Calculated properties

HSE06 hybrid DFT run on La4Al3In in C2/m finished: DOS within ~0.2 eV of EF = 0.403 states/eV per atom, Hill-averaged shear modulus GH = 35.63 GPa, Young's modulus (Voigt–Reuss–Hill average) = 87.79 GPa, Poisson's ratio from the Hill-averaged bulk and shear moduli = 0.232, longitudinal wave speed cL in a polycrystal = 4.247 km s⁻¹, vt (polycrystal) = 2.508 km s⁻¹
rMS-RPBEl run on CoAgPtNiAl4 in Pmmm finished: DOS within ~0.2 eV of EF = 0.345 states/eV per atom, electron spin polarization in an energy window around EF = -18.51 %, maximum spin magnetic moment on a single atom = 1.002 μ_B
vdW-DF3-opt2 run on BaZn2Si in P6_3/mmc, no. 194, on the lattice of BaLi2Si finished: DOS within ~0.2 eV of EF = 0.416 states/eV per atom
HSE06 hybrid DFT run on La5BiSe4 in I4/m, no. 87 finished: DOS within ~0.2 eV of EF = 0.417 states/eV per atom